DFT results

| crystal | case | theory | remark | result |
|---|---|---|---|---|
| AlAs | As-site Cl, charge +2, no free-carrier scattering, 1e20 defects/cm³ | r²SCAN + T-matrix and Boltzmann transport | this method missed its lab check on dopants that give free carriers; the defect's scattering is probably a little low; rough, as an atom is too loosely held to be harmonic | reduction of the lattice thermal conductivity at 300 K 75 %; added thermal resistivity at 300 K 29 m K/kW |
| reaction CH₂CCHCH* + O* → CHCHCCH* + OH* on the Rh(111) surface | - | r²SCAN+rVV10//rev-vdW-DF2 | the same calculation in rev-vdW-DF2 missed its lab check; the slab's lower magnetic state isn't used | activation barrier from the separately adsorbed reactants 1.53 eV |